Computed values

Task: estimate the PBEsol result for BaLu2O4 (Fd-3m).
Answer: effective mass of electrons 0.38 m_e

Task: estimate the HSE06+BSE result for AlB4N5 (Imm2).
Answer: reflectance at 589 nm 12.81 % and index of refraction n for 589 nm light 2.115

Q: What does MACE-MPA-0 (machine-learned potential) give for Ta4W5 intermetallic (I4/mmm)?
A: The softest optical mode frequency at q = 0 (negative if unstable) is 104.2 1/cm.

Q: What does SCAN+rVV10 give for La2Ti2O7 (P21)?
A: The calculated smallest direct gap is 3.361 eV.
In the lab, it shows a band gap of 3.8 eV (monoclinic perovskite).

Q: What does MACE-MPA-0 (machine-learned potential) give for AgLa2LiO2Te2 (P-4m2)?
A: The ΔE_f is -2.18 eV atom⁻¹.

Q: What does HSEsol give for CoSb2-type IrN2 (-2.25% biaxial strain in the (100) plane, other dimensions held)?
A: The calculated smallest direct gap is 1.826 eV.

Q: What does PBEsol give for the platinum zinc germanide Pt2ZnGe2 (P-3m1)?
A: The volume is 16.6 Å³/atom.

Q: What does PBEsol give for the manganese cobalt germanide Mn2CoGe (P4/mmm) (-3% biaxial strain in the (001) plane)?
A: The volume is 11.2 Å³/atom.

Q: What does r2SCAN give for In2B2Al3Sb7 (R3m)?
A: The ΔE_f is 0.12 eV atom⁻¹.

Task: estimate the r2SCAN result for LaPd4Ga intermetallic (Cmmm).
Answer: electronic density of states near the Fermi level (within about 0.2 eV) 0.300 states/eV per atom, G_H 44.29 GPa, Young's modulus E in the Hill approximation 119.7 GPa, ν_H 0.351, longitudinal acoustic velocity (polycrystalline average) 4.467 km s⁻¹ and polycrystalline transverse sound velocity 2.142 km s⁻¹

Task: estimate the r2SCAN result for PbMg4SiO8 (P3m1).
Answer: hole eff. mass (directional harmonic avg.) 5.758 m_e and median optical excitation energy 9.593 eV

Q: What does GFN1-xTB (tight binding) give for SiGe (P-6m2) (-0.75% biaxial strain in the (10-10) plane)?
A: The E(ε) − E(0) is 1.241 meV per atom and the mean biaxial stress (tension positive) is -1.125 GPa.

Q: What does r2SCAN give for VSn intermetallic (P6/mmm) (+2% biaxial strain in the (10-10) plane, other dimensions held)?
A: The electronic density of states near the Fermi level (within about 0.2 eV) is 0.788 states/eV per atom, the E(ε) − E(0) is 12.96 meV per atom and the mean biaxial stress (tension positive) is 5.135 GPa.

Q: What does PBEsol+SOC give for MoFe7 intermetallic (P-6m2)?
A: The electronic density of states near the Fermi level (within about 0.2 eV) is 1.061 states/eV per atom, the max. atomic spin moment m_s is 1.143 μB and the maximum absolute m_orb over all atomic sites is 0.033 μB.

Q: What does WC give for Mn4Ni5 (I4/mmm) (remark: not the ground state)?
A: The magnetization M is 1.84 μB/atom.

Task: estimate the PBEsol result for CrPt intermetallic (P4/mmm) (-2% uniaxial strain along [001]).
Answer: unit cell dimension a 2.671 Å, lattice parameter c 3.742 Å, crystallographic density D_x 15.37 g/cm³, mean NN distance 2.659 Å, minimum distance from Pt to its nearest neighbors 2.659 Å and longest Pt–X distance (X = first-shell neighbor) 2.671 Å

Q: What does r2SCAN+rVV10 give for ZrHfO4 (R-3m) (remark: doubtful: it includes the strain energy of another functional's geometry)?
A: The ΔE_f is -3.87 eV atom⁻¹.

Q: What does MACE-MPA-0 (machine-learned potential) give for In2SiO5 (Pnma) (remark: without LO-TO splitting)?
A: The maximum zone-center phonon frequency (no LO-TO splitting) is 1001 1/cm.

Task: estimate the MACE-MPA-0 (machine-learned potential) result for the barium titanium aluminum oxide BaTi2AlO6 (Cm) (+2% uniaxial strain along [001]).
Answer: E(ε) − E(0) 3.617 meV per atom and longitudinal stress in uniaxial tension (+) or compression (−) 4.988 GPa

Q: What does PBE0@PBE give for a sheet of Sn2SSe (+1.5% biaxial strain in its plane)?
A: The calculated smallest direct gap is 1.981 eV.

Task: estimate the HSE06 result for the sodium chloride NaCl3 (R-3m) (-0.5% uniaxial strain along [1-100]).
Answer: calculated E_gap 3.66 eV

Task: estimate the PET-OMat-S (machine-learned potential) result for Al2In4NAs5 (P3m1) (at 3 GPa).
Answer: volume 24.0 Å³/atom

Task: estimate the r2SCAN result for La8As4Sb3P (I4/mmm) (+4.5% uniaxial strain along [001]).
Answer: mean lateral strain ε_lat -0.555 %

Task: estimate the vdW-DF3-opt2 result for RuCoNi2Si8 (R-3m) (at 12 GPa).
Answer: electronic density of states near the Fermi level (within about 0.4 eV) 0.244 states/eV per atom